compound, system, functional, remark, d_NN(Sc–O) at q = +3 [Å], displacement of Sc from the lattice site in charge state +3 [Å]
anatase titania, Sc_{Ti}, HSE06, this charge state isn't settled, 1.92, 0.17